Within a mean-field microkinetic model on rev-vdW-DF2 (worse than guessing on published processes), thermal ALD of Ru on Ru(10-11) from RuO4, then NH3 (doses: 10 Pa for 2 s then 100 Pa for 10 s, with 5 s purges) (remark: this model missed its lab check; no growth of Ru; that may be false, as this functional puts deposition too far uphill) is found to have a net number of Ru atoms deposited per unit area per cycle at 100 °C of 0.00 atoms/nm². Within a mean-field microkinetic model on optB88-vdW//rev-vdW-DF2 (worse than guessing on published processes), thermal ALD of RuSi on Ru/Si-terminated CsCl-type RuSi(110) from Ru3(CO)12, then SiH4 (doses: 10 Pa for 2 s then 100 Pa for 10 s, with 5 s purges) (remark: this model missed its lab check; growth from the precursor alone may be false; the model has no sink for the precursor's carbon, so any that stays limits growth; unlimited, CVD-like growth from an endless supply of gas, off the film's composition, with solid C favoured) is found to have a net number of Ru atoms deposited per unit area per cycle at 200 °C of 650 atoms/nm², a net number of Si atoms deposited per unit area per cycle at 200 °C of 970 atoms/nm², a net number of Ru atoms deposited per unit area per cycle at 400 °C of 140000 atoms/nm² and a net number of Si atoms deposited per unit area per cycle at 400 °C of 210000 atoms/nm².